Computed values

PBEsol on HSE06 geometries run on 4H-carborundum (#186), vacancy-H pair (V_Si–H_i), 4H polytype, silicon k site, -2 charge state, spin-1/2, approximate point group C1 finished: combined contribution of all carbon atoms to the net spin magnetisation = 0.90 electrons, combined contribution of all hydrogen atoms to the net spin magnetisation = 0.02 electrons, combined contribution of all silicon atoms to the net spin magnetisation = 0.08 electrons